With r²SCAN, we obtain for Ga₃Au₅Ca₂ (P-4m2, #115) a volume of 20.5 Å³ per atom.
Calculations on Ni₅SrP₃ (Cmcm, #63) with r²SCAN yield a width of hyperbolic range of 0.00 eV and a mean interband ε2 from 800 to 2500 nm of 33.
With r²SCAN, we obtain for TaNb5 (Cmmm) an interband ε2 (3 eV) of 19 and an interband ε2 (5 eV) of 24.
With r²SCAN, we obtain for Au₄Ag₅Pt (P4/mmm, #123) a mean Bader basin volume (Pt) of 18.2 Å³, a mean Bader basin volume (Ag) of 15.5 Å³ and a mean Bader basin volume (Au) of 18.8 Å³.
With r²SCAN, we obtain for InAu₂Ba₄ (Cmmm, #65) a plasma frequency of 2.86 eV, a rms Fermi velocity of 3.72 ×10⁵ m/s, a resistivity times mean free path of 24.6 ×10⁻¹⁶ Ω m², a lowest plasma frequency of 2.51 eV, a highest plasma frequency of 3.21 eV and a resistivity times mean free path along best axis of 21.6 ×10⁻¹⁶ Ω m².
Calculations on IrRhNb₂ (P4/mmm, #123) with r²SCAN yield a states at Fermi level with spin-orbit coupling of 0.79 per eV per atom and a cohesive energy with spin-orbit coupling of 6.61 eV/atom.
Calculations on Pd₂RbSe₃ (P-3m1, #164) with r2SCAN+rVV10 shifted to the HSE06 gap yield a refractive index at 589 nm (across c) of 3.56 and a refractive index at 589 nm (along c) of 3.26.
With r²SCAN, we obtain for AmCuSe₂ (P3m1, #156) a reflectance (450 nm) of 23 %, a reflectance (550 nm) of 19 %, a reflectance (633 nm) of 21 % and a reflectance (650 nm) of 21 %.
Calculations on GaCu₄Sr₂Ge₃ (P-4m2, #115) with r²SCAN yield a width of hyperbolic range of 0.00 eV and a mean interband ε2 from 800 to 2500 nm of 27.
With r²SCAN, we obtain for VMn₂Na₂Se₄ (C2/m, #12) an electron mass (along a) of 2.4 m_e, an electron mass (along b) of 4.3 m_e and an electron mass (normal to the ab plane) of 37 m_e.
Calculations on MnTa4S8 (P63/mmc) with r²SCAN yield a bulk modulus of 72 GPa.
With r²SCAN, we obtain for Ru₃V₂Nb (P4/mmm, #123) an electrons per atom (filled shells, Nb 4d) of 4.2, a band centre from the Fermi level (filled shells, Nb 4d) of -2.27 eV, an electrons per atom (filled shells, V 3d) of 3.8, a band centre from the Fermi level (filled shells, V 3d) of -3.04 eV, an electrons per atom (filled shells, Ru 4d) of 7.3 and a band centre from the Fermi level (filled shells, Ru 4d) of -3.32 eV.
With r²SCAN, we obtain for CuGaO2 (Pna21) an electrons per atom (filled shells, O 2p) of 5.0 and a band centre from the valence band top (filled shells, O 2p) of -5.15 eV.
With r2SCAN+U, we obtain for IrCo₂Sr₃O₉ (C2, #5) a net magnetic moment of 0.00 μB per atom.
With r2SCAN+rVV10, we obtain for Pu₃Br₃Cl₅ (P-62m, #189) a calculated least direct gap of 0.09 eV and a calculated band gap with spin-orbit coupling of 0.00 eV.
Calculations on C₁₃H₁₇BrO₃ (P2₁, #4) with HSE yield a calculated band gap of 4.02 eV.
With r²SCAN, we obtain for Sr₃Ge₂Si₂ (C2/m, #12) a unscreened plasma energy of free electrons of 2.52 eV, a least unscreened plasma energy over polarisations of 1.58 eV, a lowest plasmon of 12.53 eV, a sunlight absorbed by an opaque piece of 56 %, a daylight through a 10 nm film of 35 % and a width of hyperbolic range of 0.00 eV.
With r2SCAN+U, we obtain for VYF₆ (Fm-3m, #225) a mean electron effective mass of 5.90 electron masses.
Calculations on Nd₃Li₄Ge₄ (Immm, #71) with r²SCAN yield a field gradient Vzz (Li) of 0.05 ×10²¹ V/m², a field gradient's asymmetry (Li) of 0.43, a quadrupole coupling size (Li) of 0.052 MHz and a highest NQR line (Li) of 0.027 MHz.
Calculations on BiMgSr₂Sb (Cmc2₁, #36) with r2SCAN shifted to the HSE06 gap+SOC yield a refractive index at 589 nm (along a) of 3.68, a refractive index at 589 nm (along b) of 4.01 and a refractive index at 589 nm (along c) of 3.95.
With r2SCAN+U, we obtain for NiBa₂F₆ (Cmce, #64) an electron density of states mass of 3.8 m_e, an effective density of conduction states at 300 K of 1.9e+20 per cm³, a distance to the next conduction band of its spin of 0.11 eV, a distance to the conduction bottom of the other spin of 2.01 eV, a hole mass of 28 m_e and a hole density of states mass of 14 m_e.
Calculations on Cu₂RhBa (R-3m, #166) with r²SCAN (remark: metallic, and in good metals electrons carry most of the heat) yield an electronic thermal conductivity by Wiedemann Franz at 300 K of 47 W/(m K), a bulk over shear modulus of 2.97, a longitudinal sound speed of 3.81 km/s, a transverse sound speed of 1.84 km/s, a mean sound speed of 2.06 km/s, a Debye temperature of 221 K and a minimum lattice thermal conductivity of 0.54 W/(m K).
Calculations on Gd₂H₂I₃Br (P3m1, #156) with r2SCAN+rVV10 yield an energy above hull of 4 meV/atom, a cohesive energy of 3.86 eV/atom, a density of 6.23 g/cm³ and a formation energy with spin-orbit coupling of -1.461 eV/atom.
Calculations on Sn₂In₃PdBa₃ (P-62m, #189) with r²SCAN yield a plasma frequency of 2.87 eV, a rms Fermi velocity of 4.23 ×10⁵ m/s, a resistivity times mean free path of 27.9 ×10⁻¹⁶ Ω m², a lowest plasma frequency of 2.41 eV, a highest plasma frequency of 3.08 eV and a resistivity times mean free path along best axis of 24.9 ×10⁻¹⁶ Ω m².